Simulation summary

According to rev-vdW-DF2, a bilayer of H-WSTe (S-W-Te from the bottom) on MoSe2 in AbA AbA stacking (stacking written from the bottom layer up, anion sites capitalized, lattice mismatch fully accommodated by strain) (remark: not checked against measurements) has a potential step (top vacuum minus bottom vacuum) of 1366.5 mV.

At the B2GP-PLYP-D3(BJ)//ωB97X-D3(BJ) level, the gas-phase DEA reaction RuI(CO)$_3$ + e⁻ → Ru(CO)$_3$ + I⁻ (remark: not checked against measurements) shows a thermochemical reaction threshold ΔE(0 K) of -0.58 eV.

At the PBE0-D4//rev-vdW-DF2 level, solid Pt(C9H5F5NO)2 (C9H5F5NO has SMILES [O-]C(=Cc1ccccn1)C(F)(F)C(F)(F)F) (hypothetical molecular crystal built by substitution into the Pd analogue's structure, P21/c, 2 f.u. per primitive cell) (remark: the same calculation in rev-vdW-DF2 missed its lab check on differences between like compounds) shows a vibrationless sublimation energy Δ$_{sub}$E at 0 K of 149.2 kJ/mol, a heat of sublimation at 298 K (approximated as static energy − 2RT) of 144.2 kJ/mol and a D4 London dispersion contribution to the sublimation energy (no vibrations) of 169.5 kJ/mol.

At the LC-ωPBE-D3(BJ)/SMD//B3LYP-D4 level, the aqueous cleavage of the Si-O bond of Si(OH)2(O⁻)-OSiH3 (a cluster model of SiO2 in an alkali) by acid hydrolysis with H3O⁺ (3 additional explicit H₂O, etchant at 1 mol L⁻¹, associative reaction path) (remark: this method missed its lab check; in ωB97M-V/SMD it lies below a neighboring minimum, so is no barrier from that side) shows a G$_{rel}$ of the 2nd TS (2 H transfers, T = 25 °C, zero at isolated reactants) of 3.3 kJ/mol and a free energy of the third transition state (Si-O bond breaking with hydrogen transfer) with respect to the isolated reactants at 25 °C of 2.4 kJ/mol.

According to r²SCAN+rVV10, perovskite-structured BaZrO$_3$ ((001) film at +2% biaxial strain, space group Fmmm) (remark: not checked against measurements) has an effective coordination number of Zr of 6, a maximum atomic displacement of Zr relative to its ideal position of 0.00 Å and a maximum atomic displacement of O relative to its ideal position of 0.12 Å.

At the rev-vdW-DF2 level, substitutional Al at a site 2.2 Å below the Nb(110) surface shows a height of Al relative to the top atomic plane of the clean surface of -2.27 Å, an Al off-centering distance of 0.02 Å, a nearest-neighbor Al–Nb distance of 2.83 Å, a Bader net atomic charge Q(Al) of 0.09 e and a Δr$_{max}$ (host atoms) of 0.12 Å.

At the HSE06-D3(BJ)//r²SCAN+rVV10 level, the reaction Si-H* + Mo(cht)(CO)3 → Si-Mo(CO)3(cht·H)* (Mo(cht)(CO)3 = tricarbonyl(cycloheptatriene)molybdenum) on Si(100) (2×1) reconstructed surface with every dimer atom capped by one H (1.18 nm² of surface per supercell) (remark: not checked against measurements) shows a reaction energy to the adsorbed products, relative to the separated reactants of -0.60 eV.

According to ωB97M-V//ωB97X-D3(BJ), gaseous BMe3(OH2) (name: aquatrimethylboron) (remark: not checked against measurements; spin-contaminated; the ion is at best metastable) has a vertical detachment energy (VDE) of the anion as a loosely bound fragment complex of 3.42 eV.

According to r2SCAN meta-GGA, HfO$_2$:Er (6.25 cat%) in the monoclinic P21/c phase with compensating V_O on 1.56% of sites (film constrained in plane to the (111) net of the polar phase, biaxially strained by -2%, own lowest-energy orientation, alloy modeled by one Hf$_{30}$Er$_2$O$_{63}$ SQS) (remark: not checked against measurements; the monoclinic phase is strongly distorted) has a min(a$_{pc}$, b$_{pc}$, c$_{pc}$) of 5.065 Å, a pseudocubic lattice parameter b$_{pc}$, with a$_{pc}$ ≤ b$_{pc}$ ≤ c$_{pc}$ of 5.157 Å and a longest pseudocubic lattice parameter of 5.344 Å.

At the RPBE level, an isolated N adatom on clean β-Mo$_2$N(001) (remark: the same calculation in r2SCAN+rVV10 missed its lab check on barriers) shows a lowest-barrier direction's hop activation energy of 1.118 eV and an E$_d$ (hopping, second easiest direction) of 2.219 eV.

According to transition-state theory on r²SCAN+rVV10, the reaction N-SiH2Cl* + NH2 → N-SiHCl* + NH3 (hydrogen abstraction by a radical; following N-H* + SiH2Cl2 → N-SiH2Cl* + HCl; the grafted Si is bonded to one NH of the surface) on β-phase Si$_3$N$_4$(0001) at coverages of 6.0 NH$_2$ nm⁻² and 6.0 NH nm⁻² (simulation box cross-sectional area: 1.50 nm2) (remark: not checked against measurements) has a base-10 logarithm of the forward reaction rate (s⁻¹ per vacant site) for the gaseous reactant at 1 Torr and 100 °C of 4.7, a base-10 logarithm of the forward reaction rate (s⁻¹ per vacant site) for the gaseous reactant at 1 Torr and 200 °C of 4.4, a base-10 logarithm of the forward reaction rate (s⁻¹ per vacant site) for the gaseous reactant at 1 Torr and 300 °C of 4.2, a base-10 logarithm of the forward reaction rate (s⁻¹ per vacant site) for the gaseous reactant at 1 Torr and 400 °C of 4.2, a common logarithm of the rate coefficient in s⁻¹ for reaction from the adsorbed state at T = 100 °C of 11.1 and a common logarithm of the rate coefficient in s⁻¹ for reaction from the adsorbed state at T = 200 °C of 11.3.

According to ωB97M-V//ωB97X-D3(BJ), gaseous WSCl3⁺ (cation of: trichlorosulfidotungsten) has a ground-state 2S + 1 value of 1.

According to B2GP-PLYP-D3(BJ)//ωB97X-D3(BJ), the gas-phase dissociative electron attachment e⁻ + CF3OH → CF3O + H⁻ (parent molecule: trifluoromethanol) (remark: not checked against measurements) has a thermochemical reaction threshold ΔE(0 K) of 4.45 eV.

At the r²SCAN+rVV10 with PBEsol's Born charges and ε∞ level, Al-doped rutile TiO$_2$ with 2 Al replacing Ti and 1 O vacancy per 8 formula units (lowest-energy arrangement identified, coherent (110) epitaxial film on IrO$_2$, Cm, a ≤ b in the ideal rutile setting, single-domain constant-strain response at 0 K) (remark: this method missed its lab check; the cell is polar, so this may be a frozen ferroelectric's response; undoped rutile TiO2 comes out much too soft) shows a large-signal out-of-plane permittivity over ±1 MV/cm of 31.5, an out-of-plane ΔP at 1 MV/cm (stiffer polarity) of 2.59 μC/cm² and an energy-storage density W at 1 MV/cm normal to the film in the stiffer sense of 1.28 J/cm³.

At the scalar-relativistic MP2 level, an isolated pair of neutral H and Mn atoms (lowest electronic state found, relative to the separate atoms) (remark: not checked against measurements; less sure, as one determinant describes the pair poorly) shows a two-body interaction energy at 1.1 Å separation of 2.222 eV, a two-body interaction energy at 1.2 Å separation of 0.901 eV and a two-body interaction energy at 1.3 Å separation of -0.125 eV.

At the PBE0-D3(BJ)//ωB97X-D3(BJ) level, the ionizing electron–molecule collision e + Ir(C$_2$H$_4$) → C$_2$H$_4$ + Ir⁺ + 2e in the gas phase (remark: not checked against measurements; a ground state's spin is unsure) shows a thermochemical reaction threshold ΔE(0 K) of 10.90 eV.